Calculated properties

Au1 B1 S2 (I-42d) was studied in r2SCAN, where its density equals 7.05 g/cm3, its energy relative to competing phases equals 225 meV atom⁻¹ and its cohesive energy equals 4.01 eV atom⁻¹.
In the lab, GeTe (R3m) shows a density of 6.2 g/cm³. germanium telluride (GeTe) (P63mc) was studied in r2SCAN+D4, where its density equals 5.61 g/cm3 and its density of states at the Fermi energy equals 0.066 per eV per atom.
When PrAs (Fm-3m) is measured, the density is 6.606 g/cm³ (NaCl type). praseodymium arsenide (PrAs) (Fm-3m) was studied in r2SCAN+rVV10, where its density equals 6.42 g/cm3, its energy relative to competing phases equals -269 meV atom⁻¹ and its density of states at the Fermi energy equals 0.09 per eV per atom.
Within r2SCAN, Ge1 Ru1 S4 Sn2 (Cc) is found to have a modulus of rigidity (G) of 35 GPa and a Young's modulus of elasticity of 88 GPa.
SmBiO3 (R-3) was studied in HSE06, where its density equals 8.24 g/cm3 and its energy relative to competing phases equals 50 meV atom⁻¹.
Experimentally, BeF2 (phase not stated) has a formation enthalpy of -1027 kJ/mol, or -3.548 eV/atom (298 K). Within r2SCAN, rutile-type beryllium fluoride is found to have a formation energy of -3.24 eV atom⁻¹.
Ba3 S1 Sn1 (Pnma) was studied in HSE06, where its calculated smallest valence-to-conduction band separation at the same k-point equals 1.07 eV.
Within r2SCAN+rVV10, Rb2Tl2PdSn2Te9 (Fmmm) is found to have a modulus of rigidity (G) of 14 GPa and a Young's modulus of elasticity of 35 GPa.